When Br8 Cr1 Na5 (No. 65) is calculated with r2SCAN+U+rVV10, the magnetization M is 0.2 μB/atom.